Computed values

Calculations on gaseous ZnMe(OSiH3)⁺ (doublet, cation of: methyl(siloxo)zinc) with ωB97X-D3(BJ) yield an energy of zero-point vibrations of 1.693 eV.
With ωB97X-D3(BJ), we obtain for gaseous AgS⁻ (singlet, anion of: silver monosulfide) an energy of zero-point vibrations of 0.023 eV and a harmonic vibrational frequency of 370 cm^-1.
Calculations on gaseous GaCl2(OSiMe3)⁻ (doublet, anion of: dichloro(trimethylsiloxo)gallium) with ωB97X-D3(BJ) yield an energy of zero-point vibrations of 3.203 eV.
Calculations on gaseous Nb(NtBu)H3 (name: (tert-butylimido)trihydridoniobium) with ωB97X-D3(BJ) yield an energy of zero-point vibrations of 3.993 eV.
Calculations on gaseous HfCl(OH)3 (name: chlorotrihydroxohafnium) with ωB97X-D3(BJ) yield an energy of zero-point vibrations of 1.030 eV, a lowest harmonic vibrational wavenumber of 103 cm^-1 and a highest harmonic frequency of 4035 cm^-1.
Calculations on gaseous PbBr2⁺ (doublet, cation of: lead dibromide) with ωB97X-D3(BJ) yield an energy of zero-point vibrations of 0.033 eV.
With ωB97X-D3(BJ), we obtain for gaseous BOF2 (name: difluorooxoboron) an energy of zero-point vibrations of 0.327 eV.
With ωB97X-D3(BJ), we obtain for gaseous Hf(MeCp)2Me⁺ (singlet, cation of: methylbis(methylcyclopentadienyl)hafnium) an energy of zero-point vibrations of 7.104 eV.
With ωB97X-D3(BJ), we obtain for gaseous SnCl2(NEtMe) (name: dichloro(ethylmethylamido)tin) an energy of zero-point vibrations of 3.047 eV.
With ωB97X-D3(BJ), we obtain for gaseous TaCl4(NSi2H6)⁺ (doublet, cation of: tetrachloro(disilylamido)tantalum) an energy of zero-point vibrations of 1.695 eV.
With ωB97X-D3(BJ), we obtain for gaseous ZrCl(OH) (name: chloro(hydroxo)zirconium) (remark: a ground state's spin is unsure) an energy of zero-point vibrations of 0.370 eV.
With ωB97X-D3(BJ), we obtain for gaseous TaCl4(NHMe) (name: tetrachloro(methylamido)tantalum) an energy of zero-point vibrations of 1.635 eV.